Ca6Pd5Ag (Cmmm), (010) surface, 14.9 Å film by hybrid DFT (HSE06) (remark: doubtful) => mean density of states in a window of roughly ±0.2 eV centred on E_F 0.299 states/eV per atom
Ba4 Ge3 Mg4 Pb1 (I4mm) by DFT (r2SCAN) => bulk modulus K 34 GPa
Be1 Cd1 Se2 (Pmn2_1), (100) surface, 5.8-Å-thick slab by WC (remark: doubtful: it includes the strain energy of another functional's geometry) => γ_surf 0.52 J m-2
NbW3Mo2 (P4/mmm), (101) surface, 12.0 Å film by hybrid DFT (HSE06) => computed band gap 0.00 eV
Pt1 S2 Se4 Sn1 Zr1 (Cm) by LAK (remark: doubtful: it includes the strain energy of another functional's geometry) => E_mix (ref. ZrSnPtS6 and ZrSnPtSe6, both Cm) 0.738 meV atom⁻¹
Ta2VO6 (P-31m), neutral H interstitial, 27-atom cell by r2SCAN+rVV10 => computed widest gap in the density of states around E_F 0.513 eV, computed E_LUMO − E_HOMO 0.513 eV
spinel zinc gallate, As_O, substitution level 1/16 by hybrid DFT (HSE06) => computed widest gap in the density of states around E_F 1.098 eV, computed E_LUMO − E_HOMO 0.000 eV
W2Cu3Pt9Ni2 (Fmm2) by DFT-PBEsol => formation energy -0.14 eV per atom
U4Pd3PtAu16 (P-43m) by DFT-PBEsol => V/N 18.6 Å³/atom
Br2 Hf1 I4 Tl2 (C2/m) by DFT-PBEsol => computed minimum direct band gap 1.984 eV
Ag1 Al1 Au2 (P4/mmm), neutral Ag_Au, vs. pure elements, 32 atoms/cell by SCAN+rVV10 (remark: doubtful: it includes the strain energy of another functional's geometry) => E_f 0.42 eV
O4 Ta1 Ti1 (Cmm2), Sn_Ti (site 2 of 3), substitution level 1/6 by PET-OMat-S (machine-learned potential) => substitution energy 4.33 eV
Co4 Ge4 Sc1 Sn2 (I-42m), (001) surface, 12.4-Å-thick slab by PET-OMat-S (machine-learned potential) => γ_surf 1.17 J m-2
Co1 Ga1 Mn1 Nb1 (F-43m), (110) surface, 10.4-Å-thick slab by DFT (r2SCAN) => net spin moment 0.92 μB/atom
Mg1 Na2 Se4 Sn1 (I-4), (100) surface, 6.9-Å-thick slab by DFT-PBEsol => mean NN distance 2.629 angstrom, film thickness (nucleus to nucleus) 6.325 angstrom, smallest interatomic separation 2.465 angstrom
CaTi2In2Ga2 (Imm2) by SCAN+rVV10 => V/N 19.6 Å³/atom
Mo1 N8 W7 (P2), neutral Mo_W (site 3 of 4), vs. pure elements, 32 atoms/cell by DFT (r2SCAN) => E_f -0.58 eV
Br4 Mn1 Pb1 (P2/m), nanosheet, 1 layer thick by HISS => E_vac − E_CBM 3.41 eV
cinnabar (HgS) (P3221), Mo substituting for Hg, 1 in 12 by r2SCAN+rVV10 (remark: doubtful: the moment doesn't fit the electron count, so bands are partly filled on this k-mesh) => net spin magnetisation per cell 2.222 μ_B, highest spin moment of any atom 1.810 μ_B
SrSnO3 (Imma), Pt substituting for Sn, 1 in 6 by hybrid DFT (HSE06) => unit-cell edge length a 5.680 angstrom, unit-cell parameter b 8.006 angstrom, unit-cell parameter c 5.734 angstrom, mean distance between the dopant and its 6 nearest neighbours 2.021 angstrom, change in cell volume per atom -1.215 %
MgLaNi2P2 (P-3m1) by hybrid DFT (HSE06) => mean density of states in a window of roughly ±0.4 eV centred on E_F 0.319 states/eV per atom
Ba1 Cu1 P1 S4 (I-4), (100) surface, 16.9-Å-thick slab by AM05 => IP 4.77 eV
Hg1 Mg2 S4 Zn1 (I-42m), (100) surface, 11.3-Å-thick slab by HISS+SOC (remark: doubtful: it includes the strain energy of another functional's geometry) => γ_surf 1.07 J m-2
V11 W2 (R-3m), neutral v_W, calculated in a cell of 52 atoms by SG4 => mean density of states in a window of roughly ±0.4 eV centred on E_F 1.127 states/eV per atom
Ag2 Ca1 Ga2 (I4/mmm), Sn_Ga, substitution level 1/18 by v2-sregTM => mean density of states in a window of roughly ±0.4 eV centred on E_F 0.485 states/eV per atom
Sc6ReO12 (R-3), neutral He interstitial, 38-atom cell, from the pure elements by SevenNet-0 (machine-learned potential) => E_f 0.11 eV
Fe6 Ga1 Ir1 (R-3m), Cd_Ga, substitution level 1/4 by DFT-PBEsol => mean density of states in a window of roughly ±0.4 eV centred on E_F 0.838 states/eV per atom, spin polarization near E_F -18.03 %, net spin magnetisation per cell 60.23 μ_B, highest spin moment of any atom 2.564 μ_B
hafnium dodecaboride (Fm-3m), (001) surface, 3.7-Å-thick slab by DFT (r2SCAN) => computed band gap 0.00 eV
Hf1 O6 S2 Ti1 Zr2 (C2) by DFT (r2SCAN) => computed band gap 1.52 eV
Hf3RhCu2 (P4/mmm) by PET-OMAD-S (machine-learned potential) => V/N 16.5 Å³/atom
ScNi3B2 (Imma) by DFT-PBEsol => mean density of states in a window of roughly ±0.4 eV centred on E_F 0.551 states/eV per atom
Ag5 Sc4 Zr1 (P4/mmm), (101) surface, 9.9-Å-thick slab by DFT (r2SCAN) => γ_surf 1.49 J m-2